Simulation summary

The initial uptake of tetrakis(dimethylamido)hafnium after the inhibitor p-toluidine (100 Pa; a full layer wherever it stays) on bare W(110) versus amorphous Si3N4 with 4.3 NH2 and 4.3 NH per nm² (precursor at 10 Pa) was studied in transition-state theory on r²SCAN+rVV10 (no better than guessing on published processes) (remark: this method missed its lab check on sticking probabilities; first steps on ideal surfaces, not a film's selectivity; one patch of a glass that a learned potential made; the slab has a lower form; this approach missed its lab check on selectivity), where its log10[uptake rate on W(110) / uptake rate on Si₃N₄] at 150 °C equals -5.0, its log10[uptake rate on W(110) / uptake rate on Si₃N₄] at 250 °C equals -4.4 and its log10[uptake rate on W(110) / uptake rate on Si₃N₄] at 350 °C equals -3.8.